TaB2 (P6/mmm), Nb migration by the interstitial mechanism; r²SCAN; local magnetic moment on Nb in the most stable configuration 0 Bohr magnetons; relaxation volume in the lowest-energy state 33.1 Å^3; minimum Nb-B distance in the ground state 2.18 Å
AlRh (Pm-3m, #221), vacancy-mediated Nb diffusion, on the Rh sublattice, in a pair with one Rh vacancy; RPBE on r2SCAN geometries; local magnetic moment on Nb in the most stable configuration 0 Bohr magnetons